Computed values

Within DFT (r2SCAN), interstitial H near the interface of GeO2 on Ge(110) (0.9 Å into the amorphous GeO2 from interface 2, bonded to 1 O at charge +1, bonded to 1 O at charge -1) (remark: one site in one model; shallow levels aren't counted) is found to have a charge state stable for all Fermi levels in the Ge band gap of 1 e.